DFT results

DFT-r2SCAN gives tetragonal copper bismuth oxide [P4/ncc] a magnetic moment of 0.0 Bohr magnetons per atom.
DFT-r2SCAN gives AgScP2S6 [P-31c] a magnetic moment of 0.0 Bohr magnetons per atom.
DFT-r2SCAN gives wurtzite lithium fluoride a magnetic moment of 0.0 Bohr magnetons per atom.
DFT-r2SCAN gives tetragonal UNpSe5 (uranium neptunium selenide) [P4_2mc] a magnetic moment of 0.8 Bohr magnetons per atom.